HfZrV2Sn2 (Cmcm) | AM05 (remark: doubtful: it includes the strain energy of another functional's geometry) | formation enthalpy -0.26 eV per atom
C3Ge2Si (Imm2) | DFT-r2SCAN | mean atomic volume 11.8 Å³/atom
NiCuP2 (P-3m1) | DFT-PBEsol | formation enthalpy -0.26 eV per atom
BaRh2Sb2 (I4/mmm) | DFT-PBEsol (remark: without LO-TO splitting) | maximum zone-center phonon frequency (no LO-TO splitting) 223 cm-1
YVO4 (I41/amd), +1.5% shear deformation between [001] and [100] | HISS+SOC | computed direct band gap 5.391 eV | ΔE vs. the undeformed cell 0.490 meV/atom | shear stress τ 0.800 GPa; vs experimental value: unstrained YVO4 (I41/amd): band gap 3.8 eV
Ca4La2AlInO2 (I4/mmm) | DFT-r2SCAN | cell length a 6.868 Å | unit-cell parameter c 10.15 Å | ρ_calc 4.244 g/cm3 | average nearest-neighbour interatomic distance 2.651 Å
ScSe (P63mc) | SevenNet-0 (machine-learned potential) (remark: doubtful: it relaxed to a cell whose proportions differ from the given one's by over 8%) | formation enthalpy -1.24 eV per atom
SrAuPdSi2 (I-4m2) | r2SCAN+SOC | computed band-gap energy 0.00 eV
CsTaF3 (Pm-3m) | DFT-r2SCAN (remark: doubtful: the cells may be in different spin or electronic states, so their differences needn't come from the stated change) | Γ-point frequency of the computational cell's topmost phonon branch 411.4 cm-1
Ga2PBi (I-42d) | DFT-r2SCAN | formation enthalpy -0.21 eV per atom
HfTiGe (I4/mmm) | DFT-PBEsol | mean atomic volume 17.2 Å³/atom
TlAuI2 (C2/m), -1% uniaxial strain along [001] | DFT-PBEsol | ΔE vs. the undeformed cell 0.162 meV/atom | uniaxial normal stress (compression negative) -0.147 GPa
Cd2Hg2SeTe3 (P3m1) | rev-vdW-DF2 (remark: doubtful: it includes the strain energy of another functional's geometry) | formation enthalpy -0.23 eV per atom
MgPb2Se3 (P-3m1), (0001) biaxial strain, ε = +2.4% | DFT (LDA) (remark: doubtful: the gap is so narrow that the bands may be inverted) | me* 0.11 mₑ
IrCoZnGa (F-43m) | vdW-DF2 | average DOS within approximately ±0.2 eV of the Fermi level 0.379 states/eV per atom | mean Fermi speed 5.863 10⁵ m/s
HgZnSSe (R3m), (0001) biaxial strain, ε = -1.5% | DFT-HSE06 | computed band-gap energy 0.60 eV
FrLuTe2 (P63/mmc) | DFT-PBEsol | bulk modulus B 31 GPa
RuCuAl (P4/nmm) | DFT-PBEsol | formation enthalpy -0.27 eV per atom
Lu2Co2Al (Immm) | SevenNet-l3i5 (machine-learned potential) | formation enthalpy -0.48 eV per atom
PtPd (P-6m2) | DFT-PBEsol | 300 K lattice-scattering resistivity in the basal plane 14.40 uOhm cm | c-axis resistivity due to electron-phonon scattering at 300 K 29.76 uOhm cm | dimensionless electron–phonon coupling λel-ph 0.633 | electronic MFP λe (T = 300 K) 3.635 nm
LuWO4 (P2/c), +0.8% biaxial strain in the (010) plane | DFT-r2SCAN (remark: without LO-TO splitting) | maximum zone-center phonon frequency (no LO-TO splitting) 830 cm-1
Cr2MoRu (R-3m) | SCAN+rVV10 | average DOS within approximately ±0.4 eV of the Fermi level 1.335 states/eV per atom
SrNiGeN (P4/nmm) | DFT-HSE06 (remark: doubtful: it includes the strain energy of another functional's geometry) | formation enthalpy -0.55 eV per atom
Cd6STe5 (C222) | r2SCAN+rVV10 | formation enthalpy -0.55 eV per atom